{"compound": "SrLuTcH6", "space_group": "P3m1", "method": "r²SCAN, static, by perturbation theory", "static powder d_eff [pm/V]": 36.76, "static SHG d_max (parallel polarizations) [pm/V]": 54.60}
{"compound": "NaLi2VO4", "space_group": "I-42m", "method": "r²SCAN, static, by perturbation theory", "static powder d_eff [pm/V]": 2.38, "static SHG d_max (parallel polarizations) [pm/V]": 3.25}
{"compound": "Ge2(OH)3F", "space_group": "P31m", "method": "r²SCAN, static, by perturbation theory", "static powder d_eff [pm/V]": 3.65, "static SHG d_max (parallel polarizations) [pm/V]": 5.28}
{"compound": "Sb2O3 (antimony trioxide)", "space_group": "Cmc2_1", "method": "r²SCAN, static, by perturbation theory", "static powder d_eff [pm/V]": 3.02, "static SHG d_max (parallel polarizations) [pm/V]": 5.32}